monoclinic Nb₂FeRuAs₂ [Pm, #6] | r²SCAN | elastic constant (C44) 86.8 GPa | elastic constant (C55) 85.6 GPa | elastic constant (C66) 86.0 GPa | elastic constant (C15) -4.9 GPa | elastic constant (C25) 6.5 GPa | elastic constant (C35) 1.2 GPa
monoclinic CaLaBiFeO₆ [Pc, #7] | r2SCAN+U | elastic constant (C44) 71.9 GPa | elastic constant (C55) 55.4 GPa | elastic constant (C66) 60.7 GPa | elastic constant (C15) 1.3 GPa | elastic constant (C25) 13.5 GPa | elastic constant (C35) -12.7 GPa
orthorhombic Mg₅Pd₆P [Cmmm, #65] | r²SCAN | elastic constant (C44) 59.4 GPa | elastic constant (C55) 46.3 GPa | elastic constant (C66) 8.3 GPa
monoclinic Sc₃Pd₇Si₄ [C2/m, #12] | r²SCAN | elastic constant (C46) 5.2 GPa